tetragonal Sr2MgRhO6 [I4/m]
functional: r2SCAN
n-type DOS effective mass: 1.2 m0
conduction band effective density of states Nc at 300 K: 3.4e+19 cm⁻³
gap to the next-higher conduction band in the same spin channel: 0.51 eV
mh: 4.1 m0
hole density-of-states effective mass: 7.2 m0
VB effective density of states at 300 K: 4.8e+20 cm⁻³

monoclinic HfTeO5 [C2/c]
functional: r2SCAN
n-type DOS effective mass: 0.63 m0
conduction band effective density of states Nc at 300 K: 1.2e+19 cm⁻³
E_CB2 − E_CB1: 1.93 eV
mh: 2.1 m0
hole density-of-states effective mass: 2.3 m0
VB effective density of states at 300 K: 8.5e+19 cm⁻³